indium zinc oxide (amorphous, 2 In per 1 Zn), In atom (bonded to 5 O at 2.10 to 2.17 Å), no defects, quench #5
functional: r2SCAN with semicore states
remark: such values missed their lab check, which had only other elements; a learned potential made the glass; the sign means little, as η is near 1
¹¹⁵In quadrupolar coupling constant C_Q: 234 MHz